{"compound": "zinc diphosphide", "space_group": "#160", "method": "rev-vdW-DF2", "density of states within about 0.2 eV of the Fermi level [states/eV per atom]": 0.325, "mean Fermi velocity [10⁵ m/s]": 9.375}
{"compound": "TiVB6", "space_group": "Cm", "method": "SOGGA", "density of states within about 0.2 eV of the Fermi level [states/eV per atom]": 0.210}